Simulation summary

Crystal & Space group & Theory & Result \\
\hline
trigonal Zr2SnSe6 & #162 & BEEF-vdW & E_f -0.95 eV/atom \\
cubic MgRuIrSn & #216 & optB88-vdW & atomic volume 16.2 Å^3/atom \\